First-principles data

Mo3Pd2N (space group P4132), (001) surface, 10.2 Å film by r2SCAN meta-GGA → surface energy 2.71 J/m^2
ZnIn2GeN4 (space group I-42m), (100) surface, 4.8 Å film by HSE06 hybrid DFT (remark: doubtful: it includes the strain energy of another functional's geometry) → surface energy 2.60 J/m^2
CaAu2Si2 (space group I4/mmm), (100) surface, 10.8 Å film by r2SCAN+SOC (remark: doubtful: it includes the strain energy of another functional's geometry) → surface energy 1.00 J/m^2
PdPt₂Fe₃ (space group P4/mmm), (101) surface plane, 10.4 Å thick by PET-OMat-S (machine-learned potential) → surface energy 2.20 J/m^2
Zn₆Au₃Ca₂ (space group P6̄2m), (101̄0) surface plane, 19.8 Å thick by r2SCAN meta-GGA → surface energy 1.01 J/m^2
TiNi (space group Pnma), (010) surface plane, 6.1 Å thick by mBEEF (remark: doubtful: it includes the strain energy of another functional's geometry) → surface energy 2.31 J/m^2
NiRu₂Mo₃ (space group P6̄m2), (112̄0) surface plane, 5.4 Å thick by r2SCAN meta-GGA → surface energy 2.67 J/m^2
Ca₂RhGeSn (space group C2/m), (010) surface plane, 6.6 Å thick by HSE06 hybrid DFT (remark: doubtful: it includes the strain energy of another functional's geometry) → surface energy 1.05 J/m^2
orthorhombic AlAgO₂, (100) surface plane, 5.3 Å thick by HISS+SOC (remark: doubtful: it includes the strain energy of another functional's geometry) → surface energy 0.66 J/m^2
Hg₂SiS₄ (space group I4̄2m), (101) surface plane, 5.0 Å thick by HSE06 hybrid DFT → surface energy 0.09 J/m^2
PdRhO₂ delafossite, (101̄0) surface plane, 5.2 Å thick by MS-PBEl (remark: doubtful: it includes the strain energy of another functional's geometry) → surface energy 1.58 J/m^2
Sc₂SbS (space group Pnma), (001) surface plane, 19.6 Å thick by vdW-DF-cx (remark: doubtful: it includes the strain energy of another functional's geometry) → surface energy 1.67 J/m^2
L21 GaRu₂Mn, (110) surface plane, 4.2 Å thick by r2SCAN meta-GGA (remark: not the ground state; doubtful) → surface energy 2.13 J/m^2
Ni₂Pd₅ (space group I4/mmm), (100) surface plane, 4.0 Å thick by r2SCAN+SOC (remark: doubtful: it includes the strain energy of another functional's geometry) → surface energy 1.86 J/m^2
orthorhombic-I HfO2 (space group Pbca), (010) surface, 10.0 Å film by N12 (remark: doubtful: it includes the strain energy of another functional's geometry) → surface energy 1.79 J/m^2
Mg3Y3AgZn2 (space group P-62m), (10-10) surface, 6.5 Å film by DFT-LDA (remark: doubtful: it includes the strain energy of another functional's geometry) → surface energy 1.54 J/m^2
Ga₅Ni₄Ru (space group P4/mmm), (110) surface plane, 6.2 Å thick by HSE06 hybrid DFT (remark: doubtful: it includes the strain energy of another functional's geometry) → surface energy 1.39 J/m^2
Bi₂AsS (space group R3̄m), (112̄0) surface plane, 4.0 Å thick by TM (remark: doubtful: it includes the strain energy of another functional's geometry) → surface energy 0.34 J/m^2
Ti₂HfSiO₈ (space group Imm2), (100) surface plane, 9.6 Å thick by GGA-PBEsol → surface energy 0.90 J/m^2
Al₂GaCuIr₂Ti₃ (space group Amm2), (010) surface plane, 18.6 Å thick by DFT-LDA (remark: doubtful: it includes the strain energy of another functional's geometry) → surface energy 2.67 J/m^2
Ni₂TiHf (space group P2₁/m), (100) surface plane, 9.5 Å thick by r2SCAN+rVV10 → surface energy 2.06 J/m^2
Pd₆Fe₂V (space group Fmmm), (010) surface plane, 11.2 Å thick by MS0 (remark: doubtful: it includes the strain energy of another functional's geometry) → surface energy 1.39 J/m^2
YHOSe (space group P2₁/m), (100) surface plane, 10.3 Å thick by r2SCAN+D3(BJ)-ATM → surface energy 0.64 J/m^2
ZnRu₄Ti₅ (space group P4/mmm), (110) surface plane, 8.6 Å thick by r2SCAN meta-GGA → surface energy 2.54 J/m^2
NiScSi₃ (space group Cmmm), (100) surface plane, 3.8 Å thick by r2SCAN meta-GGA → surface energy 1.61 J/m^2
PtRh₂Ir (space group P4/mmm), (110) surface plane, 7.6 Å thick by GGA-PBEsol → surface energy 2.87 J/m^2
CdSnSe₂ (space group P4/mmm), (110) surface plane, 5.8 Å thick by r2SCAN meta-GGA (remark: doubtful: it includes the strain energy of another functional's geometry) → surface energy 0.23 J/m^2
Ga₂PtCa (space group Cmcm), (010) surface plane, 15.1 Å thick by SevenNet-0 (machine-learned potential) → surface energy 0.49 J/m^2
Ta4WMo5 (space group P4/mmm), (110) surface, 9.0 Å film by GGA-PBEsol → surface energy 3.06 J/m^2
Al₂Fe₅ (space group R3̄m), (101̄1) surface plane, 10.2 Å thick by GGA-PBEsol → surface energy 2.84 J/m^2
MgZn4Se4Te (space group Imm2), (100) surface, 8.2 Å film by DFT-LDA (remark: doubtful: it includes the strain energy of another functional's geometry) → surface energy 0.55 J/m^2
MgCa₄ (space group P4̄2₁c), (001) surface plane, 15.4 Å thick by SevenNet-l3i5 (machine-learned potential) → surface energy 0.44 J/m^2